r2SCAN meta-GGA gives an O atom (bonded to 1 In, 1 Ga and 1 Zn; 1.73 Å from the defect) at interstitial H (charge +1; as a hydroxyl; nearest metals Ga at 2.3 Å, In at 2.6 Å, Ga at 2.6 Å, Zn at 2.7 Å and Ga at 2.9 Å) in amorphous form of InGaZnO$_{4}$ (remark: such values missed their lab check; a learned potential made the glass; the sign means little, as η is near 1) a ¹⁷O C_Q of 3.98 MHz and a η (EFG) of 0.99.